crystal  space group  system  functional  remark  result
otherwise H-covered Si(001)-2×1 with unrebonded SB steps  -  reaction Br* + H* → HBr(g) (recombinative desorption) at two neighbouring atoms of a step's edge (Si-Br and Ge-H), 4.73 nm² cell  HSE06-D3(BJ)//r2SCAN+rVV10  r2SCAN+rVV10 missed its lab check on barriers; a spin crossing wasn't calculated; a state with two lone dangling bonds may have a lower, spin-polarized form; its electronic state is in doubt; no saddle was found  energy barrier 2.97 eV
hexagonal La2O3  P-3m1, #164  oxygen divacancy (VO–VO), charge -3, spin 3/2, on the O site with 4 La at a mean 2.39 Å and the O site with 4 La at a mean 2.39 Å, about C2h symmetry, nucleus: O with 6 La at 2.66 to 2.77 Å, 2.77 Å from the atom with the most spin, mean of 2 alike  r2SCAN on HSE06 geometries  the ground state is unsure  electric quadrupole interaction constant eQV_zz/h of O-17 0.53 MHz; Voronoi spin population of the atom 0.025 electrons
monomeric trimethylaluminum on bare AlN(10-10)  -  molecularly adsorbed at 1.08 per nm²  r2SCAN+rVV10  at best metastable, as a reacted form is lower in r2SCAN+rVV10  deformation energy of the surface 0.51 eV; energy cost of distorting the adsorbate from its free geometry to its adsorbed geometry 1.79 eV; adsorbate-surface interaction energy relative to the deformed fragments -5.31 eV; change in nonlocal dispersion energy on adsorption -0.39 eV
Ir  Fm-3m, #225  iron impurity atoms dissolved  PBEsol on r2SCAN geometries  the same calculation in r2SCAN missed its lab check on differences between solutes  activation energy for vacancy-mediated diffusion at equilibrium, referenced to the most stable site 4.46 eV
W(110) surface reaction step WBr5(s) + BH2(s) → WBr4(s) + BH2Br(s), with (s) denoting an adsorbed surface species  -  -  harmonic transition-state theory on r2SCAN+rVV10//rev-vdW-DF2  the same calculation in rev-vdW-DF2 missed its lab check on barriers; only an estimate, as no saddle converged  lg(kf/s⁻¹) at 200 °C, site-normalised, unit coverages 10.1; lg(kf/s⁻¹) at 300 °C, site-normalised, unit coverages 10.7; lg(kf/s⁻¹) at 400 °C, site-normalised, unit coverages 11.2; common logarithm of the rate constant of the back reaction in s⁻¹ per site, at 300 °C and unit coverages 10.3
ferroelectric orthorhombic (Pca2_1) Hf0.5Zr0.5O2(001) sandwiched between RuAl(110) electrodes under short-circuit conditions  -  4 cation planes thick, ordered alloy, CsCl-type RuAl strained to fit the film, abrupt single-domain model, polarization counted from cubic fluorite, at the interface that the polarization points away from  r2SCAN+rVV10  not checked against measurements  film–electrode spacing, measured from the outermost cations to the first electrode plane 2.72 Å; out-of-plane buckling of the electrode's atomic layer adjacent to the film 0.31 Å; Q_Bader/A of the electrode's nearer half 3.93 e/nm²; average Bader charge per O atom in the film's outermost O layer -1.39 e; max. height of film O above the film's terminating cation layer 1.60 Å
V-doped 2H-WS2 (P63/mmc) with 2% of W sites substituted (3.7×10²⁰ cm⁻³)  -  layered bulk crystal, periodic neutral dopants, pristine r2SCAN+rVV10 cell, no SOC  TASK on r2SCAN+rVV10 geometries  not checked against measurements  M_rms·V_cell for dopant scattering of holes (q = 0.46 Å⁻¹, states 0.34 eV from Ev) 130 eV Å³
the aqueous cleavage of the Si-F bond of Si(OH)3-F by water (helped by NH3)  -  3 further explicit waters, etchant at 1 mol/L, associative path  ωB97M-V/SMD//B3LYP-D4  this method missed its lab check  Gibbs energy ΔG of the post-reactive complex relative to the reactants at infinite separation (25 °C) -0.3 kJ mol⁻¹
gas-phase reaction between Al(CH3)2Cl and CH3 yielding Al(CH3)2 and CH3Cl by abstraction  -  -  ωB97X-D3(BJ)  -  entropy change of the reaction at 298 K and 1 bar 0.5 J/(mol K); change in zero-point energy on reaction 14.8 kJ mol⁻¹
bare Co(0001) slab  -  reaction MoCl5 → MoCl4* + Cl* at a full inhibitor layer of acetic acid (bound by AcOH → C2H3O2* + ½ H2; 6.8 per nm²), 10 Pa gas pressure, 1.47 nm² cell  transition-state theory on optB88-vdW//r2SCAN+rVV10  not checked against measurements; a product has no bond to the surface, and might desorb; each molecule is taken to wait as the bound ion; from a constrained structure, not a true saddle; the inhibitors move aside, over an unknown barrier; with estimated vibrations  log10 of the reverse rate constant in s⁻¹ at 400 °C 5.6
InGaZnO4  P2/m, #10  nitrogen-for-oxygen substitution (NO), Ga and Zn ordered in rows, charge +1, spin 1, on the O site with 2 Ga and 2 Zn at a mean 1.99 Å, about Cs symmetry, nucleus: Zn with 3 O at 1.95 to 1.97 Å and 1 N at 2.04 Å, 2.04 Å from the atom with the most spin, mean of 2 alike  PBEsol on HSE06 geometries  this charge is never the stable one; the isotropic part lacks core polarization  a_iso(⁶⁷Zn) -13.2 MHz; axial hyperfine parameter b(⁶⁷Zn) (where A∥ = a + 2b) 3.71 MHz
organosilicate glass (SiCOH) with CH2 as a quarter of its bridges (modelled as Si32C16O48H32)  -  reaction Si-O + NH3 → Si-NH2 + H-O of one molecule with one Si-O bond, at one 1.62 Å bond picked as typical, with the attacked Si bonded to 4 O, and the leaving O to 2 Si at an angle of 136° to the bond, with the molecule beside it, before it reacts  r2SCAN+rVV10  the glass is a bond-switching model  attacked-Si Bader charge 3.26 e; atoms-in-molecules (AIM) net charge of the leaving oxygen -1.64 e; Bader charge on the N atom of the molecule -1.24 e; Bader charge on the transferred H atom 0.42 e
the reaction Ru(C6H6)(chd)(g) + 24 O3(g) → Ru(s) + 12 CO2(g) + 7 H2(g) + 24 O2(g)  -  chd: 1,3-cyclohexadiene  CCSD(T) with measured sublimation enthalpies  -  enthalpy change of the reaction at 298 K -87.32 eV
a-GaZnO (Ga:Zn = 1:5)  -  Zn atom (bonded to 4 O; 3.44 Å from the defect) at interstitial H (charge -1; as H on metal; nearest metals Zn at 1.6 Å, Zn at 1.7 Å, Zn at 3.2 Å, Zn at 3.2 Å and Zn at 3.2 Å)  r2SCAN  such values missed their lab check; a learned potential made the glass; usually not the lowest form at this charge  C_Q(⁶⁷Zn) -14.5 MHz; quadrupolar asymmetry 0.32
O vacancy in amorphous In–Ga–Zn–O with a cation ratio In:Ga:Zn of 4:2:3  -  model 6 (168 atoms/cell)  r2SCAN + transition-state theory  a learned potential made the glass; not checked against measurements; corrected for the glass's own relaxation  log10(D [cm²/s]) (q = +2, T = 100 °C) -19.9; log10(D [cm²/s]) (q = +2, T = 200 °C) -16.1; log10(D [cm²/s]) (q = +2, T = 300 °C) -13.6; log10(D [cm²/s]) (q = +2, T = 400 °C) -11.9
amorphous In-Ga-Zn oxide (In:Ga:Zn = 10:1:1)  -  In atom (bonded to 5 O; 2.83 Å from the defect) at interstitial H (charge +1; as a hydroxyl; nearest metals Zn at 2.4 Å, In at 2.6 Å, Ga at 2.6 Å, In at 2.7 Å and In at 2.8 Å)  HSE06 on r2SCAN geometries  such values missed their lab check, which had only other elements; a learned potential made the glass  C_Q(¹¹⁵In) 301 MHz
cristobalite-like GeSe2  I-42d, #122  zirconium-for-germanium substitution (ZrGe)  r2SCAN+rVV10 with HSE06 band edges  such peaks were too low in GaN  Eem (radiative h⁺ capture, initial charge -2) 1.13 eV
F2 adsorbate on a clean NiSi(010) substrate, space group Pnma (No. 62, standard setting), b shortest  -  coverage 0.89 per nm², reacted: split into 2 × F (on Si), 1 F-F bond opened  RPBE  not checked against measurements; the thin slab distorts; the surface is metastable, as it has a lower form  reactive chemisorption energy, gas-phase reference (negative = exothermic) -8.41 eV
an isolated pair of neutral Ti and Hg atoms  -  lowest electronic state found, head-on collision, by centre-of-mass energy  scalar-relativistic r2SCAN  not checked against measurements  classical turning point at 300 eV 0.876 Å; classical turning point at 1000 eV 0.646 Å; classical turning point at 3000 eV 0.4594 Å
Re  P6_3/mmc, #194  deformation-type intrinsic stacking fault (I2) on (0001), 3% tensile strain normal to the plane, including the work done against the constant normal stress  PBEsol on r2SCAN geometries  not checked against measurements  planar fault energy 196 mJ/m²
gas-phase ion-pair formation e⁻ + Mo(CNMe) → Mo⁺ + CNMe⁻ (as loosely held pieces) + e⁻  -  CNMe: methyl isocyanide  B2GP-PLYP-D3(BJ)//ωB97X-D3(BJ)  not checked against measurements; a ground state's spin is unsure; spin-contaminated  thermodynamic threshold (T = 0 K) 7.77 eV
C substitution for Si at the (114)[1-10] symmetric tilt GB in C11b-type WSi2  -  one segregated atom for every 0.82 nm² of boundary  PBEsol  not checked against measurements  minimum segregation energy over all sites, relative to a substitutional site in bulk WSi2 (negative if bound) -2.38 eV
layer of CH adsorbed on the silicon-terminated (021) face of ZrSi2 (indexed with c < a < b)  -  0.92 nm² of surface per periodic cell  optB88-vdW//rev-vdW-DF2  not checked against measurements  integral formation energy per adsorbate at 1.1 nm⁻², CH4(g)/H2(g) references 0.70 eV; integral formation energy per adsorbate at 4.4 nm⁻², CH4(g)/H2(g) references 0.87 eV; integral formation energy per adsorbate at 6.6 nm⁻², CH4(g)/H2(g) references 1.14 eV
gas-phase reaction SiHCl3 + HF → SiFCl3 + H2  -  -  ωB97M(2)//PBE0-D3(BJ)  not checked against measurements; the barrier from the reactants' complex may be much higher  HTS − ΣH(separated reactants) at 298 K, one step 145.3 kJ mol⁻¹
free-standing monolayer h-BN with a ten-atom hole (two fused rings) whose 8 rim atoms each carry one H  -  in a periodic sheet of 94 atoms  r2SCAN+rVV10  -  total magnetic moment 0.00 Bohr magnetons; radius of the widest straight channel through the sheet (to the nuclei) 2.17 Å; out-of-plane buckling 0.24 Å; largest displacement of an atom as the defect relaxes 0.45 Å
amorphous oxide with a metal composition of In:Ga:Zn = 5:1:3  -  Ga atom (bonded to 4 O; 2.98 Å from the defect) at interstitial H (charge +1; as a hydroxyl; nearest metals Zn at 2.4 Å, In at 2.7 Å, Ga at 2.8 Å, In at 2.8 Å and Zn at 3.0 Å)  r2SCAN  such values missed their lab check; a learned potential made the glass  ⁷¹Ga QCC (C_Q) -13.0 MHz; quadrupolar asymmetry 0.37
CH3CCH adsorbate on Cu(111)  -  -  rev-vdW-DF2  -  minimum adsorbate–surface C–Cu distance 2.04 Å; internal C-H bond length of the adsorbate 1.10 Å; longest C–C bond in the adsorbed species 1.51 Å
gaseous Ta(O)H2⁻  -  singlet, anion of: dihydridooxotantalum  r2SCAN-D4//ωB97X-D3(BJ)  a ground state's spin is unsure  electronic energy difference (triplet minus singlet) 0.03 eV
an O vacancy near the interface of SiO2 on Si0.75Ge0.25(110) strained to Si  -  5.5 Å into the amorphous SiO2 from interface 2, at a site bonded to 2 Si  HISS  one site in one model; not converged with the cell's size; the same calculation in HSE06 missed its lab check  effective electron correlation energy, U_eff, of the defect in charge state +1 -1.01 eV
gas-phase reaction [YMe3]2 → 2 YMe3  -  -  a collision-limit estimate on r2SCAN-D4//PBE0-D3(BJ)  not checked against measurements  log10 of the upper limit to the high-pressure-limit rate constant (s⁻¹) at 200 °C -5.3; log10 of the upper limit to the high-pressure-limit rate constant (s⁻¹) at 300 °C -1.0; log10 of the upper limit to the high-pressure-limit rate constant (s⁻¹) at 400 °C 1.9
Ba4Bi3  I-43d  r2SCAN structure  HSE06  without dispersion, so weakly bound layers or chains may lie too far apart  product of bulk resistivity and electron mean free path, ρ₀λ, for constant mean free path 44.3 ×10⁻¹⁶ Ω m²
Ta2N  P-31m  interstitial O, most stable site, O taken from O2 gas  PBEsol on rescaled r2SCAN geometries  not checked against measurements  solution energy without ZPE correction -1.80 eV; energy of solution corrected for zero-point vibrations using r2SCAN frequencies -1.77 eV